First-principles data

formula	system	method	remark	activation barrier from the adsorbed reactant [eV]
the reaction AlI3* → AlI2* + I* on Al/Sc-terminated Al3Sc(111) precovered with 8.6 Cl per nm²	1.16 nm² cell	optB88-vdW//rev-vdW-DF2	the same calculation in rev-vdW-DF2 missed its lab check on clean surfaces' barriers; the saddle has no imaginary mode on a rigid slab	1.03
RhF6(ads) → RhF5(ads) + F(ads) on Rh(111) at a B precoverage of 23.8 nm⁻²	periodic surface cell of 1.01 square nanometres	rev-vdW-DF2	this method missed its lab check on clean surfaces' barriers; the surface itself rearranges; the layer rearranges into a lower form than its reference; an adsorbed state may be short-lived; the layer has a lower arrangement that the search missed; counts from the reactant's rearranged layer	0.09
reaction CoCp(CO)2* → Co(cyclo[CCHCHCHCH])(CO)2* + H* on Co/Si-terminated CoSi(100) precovered with 1.9 (Cp) per nm²	periodic surface cell of 1.56 square nanometres	r²SCAN+rVV10//rev-vdW-DF2	the same calculation in rev-vdW-DF2 missed its lab check on clean surfaces' barriers; the energy of spin polarization is rev-vdW-DF2's; an adsorbed state may be short-lived; the slab's lower magnetic state isn't used	0.33
Hf(CH3O)(a) → Hf(a) + CH3O(a) on the (100) face of HfN exposing both Hf and N	-	r²SCAN+rVV10//rev-vdW-DF2	the same calculation in rev-vdW-DF2 missed its lab check	1.39